reduced-density amorphous InGaZnO₄ (ρ = 5.53 g cm⁻³), O atom (bonded to 2 In and 1 Zn; 2.79 Å from the defect) at interstitial H (charge -1; as H on metal; nearest metals Ga at 1.7 Å, Zn at 1.8 Å, Zn at 2.1 Å, Zn at 3.3 Å and Ga at 3.7 Å); HSE06 on r2SCAN geometries (remark: such values missed their lab check; a learned potential made the glass; usually not the lowest form at this charge; includes a lasting rearrangement of the glass); quadrupole coupling C_Q of ¹⁷O: 5.11 MHz